DFT results

Task: estimate the rev-vdW-DF2 result for the reaction Ir(C2H4)(Cp)* → Ir(Cp)* + C2H4* on Ir(211).
Answer: Ir-C bond length in the transition state (breaking bond) 2.38 angstrom, TS imaginary mode frequency with a frozen slab (absolute value) 115 cm⁻¹, net atomic Bader charges summed over the adsorbate in the transition state -0.20 e and ΔE_ZPE‡ for the forward reaction -0.15 eV